Crystal & Case & Functional & Remark & Transition level above valence band of amorphous Hf0.5Zr0.5O2 (+2/0) [eV] & Transition level below conduction band of amorphous Hf0.5Zr0.5O2 (+2/0) [eV] & Transition level above valence band of amorphous SiO2 (+2/0) [eV] & Transition level below conduction band of amorphous SiO2 (+2/0) [eV] \\
\hline
V_O near the a-Hf₀.₅Zr₀.₅O₂/a-SiO₂ interface & 3.1 Å into the amorphous SiO2 from interface 1, at a site bonded to 2 Si & HSE06 & one site in one model; not converged with the cell's size; this method missed its lab check & 2.88 & 2.43 & 3.64 & 3.84 \\